We ran HSE on Ag3AsS4 in Pmn21 and found that its complexity factor of the holes in HSE06 is 2.8, its hole mass in HSE06, in the lightest direction is 0.82 mₑ, its hole mass in HSE06, in the heaviest direction is 4.29 mₑ, its least vertical distance from the holes' band to the next, near its edge, in HSE06 is 0.00 eV, its assured complexity factor of the holes in HSE06 is 2.8 and its assured density-of-states mass of the holes in HSE06 is 3.20 mₑ.

We ran r2SCANh on monoclinic PbCd16Be7O24 in Pm and found that its net magnetic moment is 0.00 μB per atom.

When rhombohedral Co2Pd3 in R-3m is calculated with r²SCAN, the formation energy is 0.06 eV per atom.

We ran r2SCAN+U with 3.5 eV on Mn on the (001) orthorhombic MnVO4 surface in Imma (on: anion, u: Mn 3.5) and found that its adsorption energy of H on an anion is -0.96 eV.

We ran r2SCAN+rVV10 on orthorhombic Cd4OS3 in Pmn2_1 and found that its density-of-states mass of the electrons is 0.14 mₑ, its density-of-states mass of the holes is 1.45 mₑ, its electrons' least distance to the next band, among the states near their edge is 1.58 eV, its electron mass in the lightest direction is 0.14 mₑ, its electron mass in the heaviest direction is 0.15 mₑ and its distance from the electrons' edge to the other spin's is 0.00 eV.

When rhombohedral DyHO in R-3m is calculated with DD-r2SCANH (remark: 4f levels left out), the calculated band gap is 4.86 eV.

When the (010) monoclinic Co3Pb5Si surface in C2/m is calculated with r²SCAN, the work function is 4.10 eV.

When Fe5AlSi4 in P21 is calculated with r²SCAN, the formation energy is -0.26 eV per atom.

We ran HSE06 with spin-orbit coupling where it matters, at 300 K on In2AlSb3 in I-4m2 and found that its density-of-states mass of the holes in HSE06 is 0.24 mₑ.

We ran the study of a defect (r2SCAN, against HSE06's band edges) on substitutional Pb on the Se site in monoclinic Ag2HgSiSeS3 in Cm and found that its defect's formation energy in mid-gap, under the growth that favours it is 2.17 eV and its defect's formation energy in mid-gap on its cheapest site, under the growth that favours it is 2.17 eV.

When the (11-21) hexagonal WNiP surface in P-62m is calculated with r²SCAN (remark: on the NiP side of (11−21), next to W), the barrier to splitting adsorbed H2S in r2SCAN is 0.27 eV and the transition-state energy for splitting H2S in r2SCAN is -0.963 eV.

When tetragonal Li2PbGeS4 in I-42m is calculated with r²SCAN, the formation energy is -0.95 eV per atom.

We ran r²SCAN on orthorhombic Ca3Pd4Si4 in Immm and found that its bulk modulus is 95 GPa.

When orthorhombic TiNb4In in Cmmm is calculated with r²SCAN, the elongation of the equilibrium shape is 1.04, the flatness of the equilibrium shape is 1.135, the share of the equilibrium shape on its main form of face is 35 %, the mean surface energy of the equilibrium shape is 2.05 J/m², the formation energy of a 5 nm particle is 0.199 eV per atom and the sphericity of the equilibrium shape is 0.95.

When orthorhombic Ta2Ni5 in Ibam is calculated with r²SCAN, the density is 12.49 g/cm³, the energy above competing phases is 85 meV/atom, the cohesive energy is 5.85 eV/atom and the states at Fermi level is 0.95 per eV per atom.

We ran r²SCAN on the (110) cubic La3Bi3O11 surface in Pn-3 (remark: perhaps lowered by a distortion) and found that its surface energy is 0.51 J/m².

When tetragonal TiNiRh2 in P4/mmm is calculated with r²SCAN, the volume is 13.1 Å³ per atom.

When the (010) orthorhombic TiCu2 surface in Cmcm is calculated with r²SCAN, the work function is 4.63 eV.

We ran r2SCAN+rVV10 on trigonal HgBiSb in P3m1 and found that its formation energy is 0.05 eV per atom.

We ran r2SCAN+rVV10 on the (112) orthorhombic BaIn2Se4 surface in Fddd (remark: perhaps lowered by a distortion) and found that its surface energy is 0.47 J/m².

When 2H-molybdenum ditelluride is calculated with r2SCAN+rVV10, the barrier to sliding is 3.79 meV/Å² and the barrier to sliding, at the harder gap if there are two is 3.79 meV/Å².

We ran r²SCAN on the (310) cubic Mg3TiO4 surface in Pm-3m and found that its surface energy is 1.15 J/m².

When monoclinic Sr19Ga9N9 in C2/m is calculated with r2SCAN+rVV10, the formation energy is -0.65 eV per atom.

We ran r²SCAN on the (100) surface of Nb6InBi in Pm-3 (remark: on the Nb side of (100), nearest to Nb) and found that its barrier to splitting adsorbed H2O in r2SCAN is 0.22 eV and its transition-state energy for splitting H2O in r2SCAN is -0.707 eV.